First-principles data

At the MACE-MPA-0 (machine-learned potential) level, ordered TlGaSe₀.₅Te₁.₅ (Fmm2, orthorhombic) shows a cell volume per atom of 31.7 Å^3/atom.

At the LDA level, In₂GaN₃ (P3̄m1, trigonal) (+1.5% biaxial strain in the (10-10) plane) (remark: without LO-TO splitting) shows an ω_max(Γ) of 561 cm⁻¹.